At the DFT (r2SCAN) level, DyMg2Rh3 in P-3m1 shows a phonon-limited resistivity at 300 K along the best direction in r2SCAN of 6.47 μΩ cm, a ratio of the highest to the lowest resistivity by direction in r2SCAN of 1.01, a phonon-limited resistivity at 77 K by Ziman's formula in r2SCAN of 1.15 μΩ cm, a rise of the phonon-limited resistivity with temperature at 300 K in r2SCAN of 0.356 % per K, a Drude lifetime of the electrons at 300 K in r2SCAN of 27.5 fs and a plasma energy in r2SCAN of 5.23 eV.

At the r2SCAN's bands with HSE06's correction to the gap (with spin-orbit coupling) level, ZnAl2GeN4 in I-4 (temperature: 600, doping: 21) shows a computed band gap with spin-orbit coupling, negative for an overlap of 4.11 eV.

At the HSEsol level, Nd3AlS6 in Cmc21 (remark: without LO-TO splitting) shows a highest zone-center phonon frequency of 460 cm-1.

At the Boltzmann equation in r2SCAN+U+rVV10 level, gamma-dinickel orthosilicate (temperature: 300) shows a mean width of the phonons, as a share of their frequency, at 300 K by the Boltzmann equation in r2SCAN+U of 0.95 % and a share of the lattice thermal conductivity that is tunnelling between modes at 300 K by the Boltzmann equation in r2SCAN+U of 1.48 %.

According to DFT (r2SCAN), Th4C3Sb in R-3m has a density of 10.14 g/cm³, an energy above competing phases of 23 meV/atom, a cohesive energy of 6.71 eV/atom and a states at Fermi level of 0.31 per eV per atom.

At the DFT (r2SCAN) level, brownmillerite-type C2A shows a shear modulus of 86 GPa and a Young's modulus of 217 GPa.

At the DFT (r2SCAN) level, Zn3AlPS3 (010) in Amm2 shows a surface energy of 0.67 J/m2.

According to r2SCAN+rVV10, Cs4CdZnSn2 (001) in P42/m has an ionization energy of 1.68 eV.

According to r2SCAN+U, LiCuO2 in I4/m (temperature: 300) has a lattice thermal conductivity along c at 300 K by the Boltzmann equation in r2SCAN+U of 83.80 W/(m K).

At the DFT (r2SCAN) level, Ca2Y6SbSe7 in R-3m shows a shear modulus of 40 GPa and a Young's modulus of 102 GPa.

At the DFT (r2SCAN) level, MgC2 in P42/mnm shows a formation energy of 0.31 eV/atom. When MgC2 (P42/mnm) is measured, the formation enthalpy is 87.864 kJ/mol (298 K).

According to hybrid DFT (HSE06), Ba2GeP2N6 in C2221 has a computed band gap of 4.53 eV.

According to DFT (r2SCAN), cinnabar-type mercury(II) telluride has a density of 8.32 g/cm³ and a cohesive energy of 1.53 eV/atom. Experiment gives HgTe (F-43m) a density of 8.17 g/cm³ and a cohesive energy of 1.64 eV per atom.

At the r2SCAN+rVV10 level, KMgHF2 in P-3m1 shows a volume of 12.5 Å³/atom.

According to r2SCAN+rVV10, Rb3CuO2F2 in Cmcm has a volume of 19.5 Å³/atom.

According to r2SCAN+rVV10, In3W2Se7 (0001) in P-6 has a surface energy of 0.13 J/m2.

According to DFT (r2SCAN), NiSc4N3 in Cmcm has a volume of 12.6 Å³/atom.

At the DFT (r2SCAN) level, LuCuZnAsP in P3m1 shows a formation energy of -0.82 eV/atom.

At the Boltzmann equation in r2SCAN level, GaAl3As4 in R3m shows a share of the lattice thermal conductivity that is tunnelling between modes at 300 K by the Boltzmann equation in r2SCAN of 0.43 %, a ratio of the best direction's lattice thermal conductivity to the worst's at 300 K by the Boltzmann equation in r2SCAN of 1.56, a lattice thermal conductivity in its worst direction at 300 K by the Boltzmann equation in r2SCAN of 34.23 W/(m K), a mean width of the phonons, as a share of their frequency, at 300 K by the Boltzmann equation in r2SCAN of 0.30 % and a mean lattice thermal conductivity in r2SCAN at 300 K of 46.9 W/(m K).

At the phonons at Γ and the response to a field (r2SCAN+rVV10) level, Mg7Sn2Sb2 in Fd-3m (temperature: 300, bands: hse06, carriers: electrons, doping: 19) shows a static permittivity, as AMSET was given it of 20.9 and a polar phonon's effective energy of 18 meV.

According to DFT (r2SCAN), SrLa3Mn4Sn4 in P4mm has a formation energy of -0.56 eV/atom.

At the HSEsol level, K2Hf3O6(O2) in C2/m shows a computed least direct gap of 3.86 eV, a density of 5.74 g/cm³ and an energy above competing phases of 50 meV/atom.

At the DFT (r2SCAN) level, cubic Laves phase HfCo2 shows a computed band gap of 0.00 eV.

At the DFT (r2SCAN) level, YB2C3 in Cmmm shows a density of 3.98 g/cm³, an energy above competing phases of 56 meV/atom, a cohesive energy of 6.94 eV/atom and a states at Fermi level of 0.15 per eV per atom.

At the DFT (r2SCAN) level, BaTi6O13 (barium hexatitanate) in P-1 shows a formation energy of -3.36 eV/atom.

At the r2SCAN+rVV10 level, AlSi4C4N in Pmn21 shows a net magnetic moment of 0.00 μB/atom.

According to DFT (r2SCAN), Ti2V4C5 in C2/m has a formation energy of -0.78 eV/atom.

According to DFT (r2SCAN), ThRu2B2 in Fddd has a volume of 14.9 Å³/atom.

According to DFT (r2SCAN), Ba3SrCa3 in R3 has a computed band gap of 0.00 eV.

According to r2SCAN with independent particles and HSE06's gap, at long wavelengths, NaIn2GaSe3 in Pnnm has a long-wave birefringence by independent particles of 0.145 and a long-wave refractive index by independent particles of 3.01.

At the Boltzmann equation in r2SCAN level, LiAl2AsS2 in I-4m2 (temperature: 300) shows a mean lattice thermal conductivity at 300 K by the Boltzmann equation in r2SCAN of 34.05 W/(m K), a lattice thermal conductivity in r2SCAN at 300 K in the worst direction of 12.4 W/(m K), a ratio of the best direction's lattice thermal conductivity to the worst's at 300 K by the Boltzmann equation in r2SCAN of 3.61, a mean width of the phonons, as a share of their frequency, at 300 K by the Boltzmann equation in r2SCAN of 0.65 % and a share of the lattice thermal conductivity that is tunnelling between modes at 300 K by the Boltzmann equation in r2SCAN of 0.23 %.

According to strained cells' stresses (r2SCAN+rVV10), BaSn7S8 in Cm (temperature: 600, bands: hse06, carriers: holes, doping: 19) has a longitudinal modulus, as AMSET was given it of 57 GPa.